DFT results

1. C4H6N4O3S2 (#2): SevenNet-l3i5+D3(BJ) (machine-learned potential) enthalpy of formation -0.4 eV per atom
2. SnAuCo (#139): LDA (remark: doubtful: it includes the strain energy of another functional's geometry) enthalpy of formation 0.1 eV per atom
3. In4Au3AgO8 (#44): PBEsol enthalpy of formation -1.1 eV per atom
4. HfPd6Al (Cmmm), Cmmm order: PBEsol enthalpy of formation -0.8 eV per atom
5. ZnTi5Ge2 (#139): PBEsol enthalpy of formation -0.3 eV per atom
6. GaSc3Mg2O8 (#166): optPBE-vdW (remark: doubtful: it includes the strain energy of another functional's geometry) enthalpy of formation -3.2 eV per atom
7. Ge3SeTe2 (#156): PBEsol enthalpy of formation -0.1 eV per atom
8. NiPtFeMn (#44): optB88-vdW (remark: doubtful: it includes the strain energy of another functional's geometry) enthalpy of formation -0.1 eV per atom